Task: estimate the DFT-r2SCAN result for Co2Al2Si (P-4c2).
Answer: volume 12 Å³ per atom

Q: What does r2SCAN+rVV10 give for CuPtS2 (P-4m2)?
A: The volume is 18 Å³ per atom.

Q: What does r2SCAN+rVV10 give for Ag3SbO3 (P-31m)?
A: The volume is 15 Å³ per atom.

Task: estimate the DFT-r2SCAN result for Fe2Ga2Ge3 (C2/m).
Answer: volume 18 Å³ per atom